Q: What does r²SCAN+rVV10 give for Tl3Ce2PrS6 [No. 12]?
A: The total magnetization excluding the 4f moments of praseodymium is 2 μB per formula unit and the net magnetisation with the 4f moments on Pr omitted is 0.069 T.

Q: What does r²SCAN+rVV10 give for PrYb3S6 [No. 11]?
A: The total magnetization excluding the 4f moments of praseodymium is 0.00 μB per formula unit.